Computed values

InCdIr (Pmmm) by r2SCAN+rVV10 -> elastic shear modulus 56 GPa, Young's modulus of elasticity 146 GPa
W2NbCr4O14 (P4_2nm) by r2SCAN+U -> elastic shear modulus 114 GPa, Young's modulus of elasticity 294 GPa
SnAg2Te3 (C2/m) by r2SCAN+rVV10 -> elastic shear modulus 22 GPa, Young's modulus of elasticity 60 GPa
thiospinel Ti2CuS4 (Fd-3m) by r2SCAN -> elastic shear modulus 41 GPa, Young's modulus of elasticity 108 GPa
cupric ferrite (CuFe2O4) (Imma) by r2SCAN+U -> elastic shear modulus 64 GPa, Young's modulus of elasticity 170 GPa; vs expt.: CuFe2O4 (phase not stated): Young's modulus 150 GPa (298 K, approximate)
CrXeF6 (P21/c) by r2SCAN+rVV10 -> elastic shear modulus 9 GPa, Young's modulus of elasticity 22 GPa
magnesium bismuthate (Bi2MgO6) (P4_2/mnm) by r2SCAN -> elastic shear modulus 70 GPa, Young's modulus of elasticity 181 GPa
BeCo3FeB (C2) by r2SCAN -> elastic shear modulus 135 GPa, Young's modulus of elasticity 336 GPa
pyrite-type magnesium ditelluride by r2SCAN -> elastic shear modulus 25 GPa, Young's modulus of elasticity 63 GPa
Ga4Co8Fe3W (P4/mmm) by r2SCAN -> elastic shear modulus 102 GPa, Young's modulus of elasticity 261 GPa
Heusler TiFe2Ge by r2SCAN -> elastic shear modulus 149 GPa, Young's modulus of elasticity 369 GPa
PtPdAgNa3Se4 (Pmn2_1) by r2SCAN+rVV10 -> elastic shear modulus 16 GPa, Young's modulus of elasticity 43 GPa
Cu2AgAsS4 (Pmn2_1) by r2SCAN -> elastic shear modulus 27 GPa, Young's modulus of elasticity 71 GPa
Co4WTaB2 (P2_1/m) by r2SCAN -> elastic shear modulus 147 GPa, Young's modulus of elasticity 375 GPa
Na4CaTeI4 (I4/mmm) by r2SCAN -> elastic shear modulus 13 GPa, Young's modulus of elasticity 32 GPa
Ag3Sn2Ge3P6 (I-43m) by r2SCAN -> elastic shear modulus 37 GPa, Young's modulus of elasticity 94 GPa
Ga2Mg2S5 (P-3m1) by r2SCAN+rVV10 -> elastic shear modulus 27 GPa, Young's modulus of elasticity 68 GPa
K3LaBi2Se6 (C2/m) by r2SCAN+rVV10 -> elastic shear modulus 22 GPa, Young's modulus of elasticity 56 GPa
AlFeTi (Pnma) by r2SCAN -> elastic shear modulus 57 GPa, Young's modulus of elasticity 149 GPa
TiCr2GaN2 (P6_3/mmc) by r2SCAN -> elastic shear modulus 124 GPa, Young's modulus of elasticity 304 GPa
CrCoF7 (P1) by r2SCAN+U+rVV10 -> elastic shear modulus 16 GPa, Young's modulus of elasticity 39 GPa
W3RuFeMn3O16 (C2) by r2SCAN+U -> elastic shear modulus 68 GPa, Young's modulus of elasticity 179 GPa
C5N (R-3c) by r2SCAN+rVV10 -> elastic shear modulus 79 GPa, Young's modulus of elasticity 193 GPa
NbK4B3N6 (Im-3m) by r2SCAN -> elastic shear modulus 61 GPa, Young's modulus of elasticity 154 GPa
Ti7CoN8 (Fm-3m) by r2SCAN -> elastic shear modulus 189 GPa, Young's modulus of elasticity 464 GPa
Mn7Se8 (C2/m) by PBEsol -> elastic shear modulus 33 GPa, Young's modulus of elasticity 82 GPa
PbYSr2N (P4/mmm) by r2SCAN+rVV10 -> elastic shear modulus 49 GPa, Young's modulus of elasticity 116 GPa
BaYCuTe3 (Cmcm) by r2SCAN+rVV10 -> elastic shear modulus 21 GPa, Young's modulus of elasticity 55 GPa
CuS4O8As2F12 (P2_1/c) by r2SCAN+rVV10 -> elastic shear modulus 7 GPa, Young's modulus of elasticity 20 GPa
Li8AsCl5 (C2/m) by r2SCAN+rVV10 -> elastic shear modulus 12 GPa, Young's modulus of elasticity 31 GPa
SnSbTe (P-3m1) by r2SCAN+rVV10 -> elastic shear modulus 18 GPa, Young's modulus of elasticity 45 GPa
MoZrBa2O6 (Cm) by r2SCAN+U -> elastic shear modulus 98 GPa, Young's modulus of elasticity 245 GPa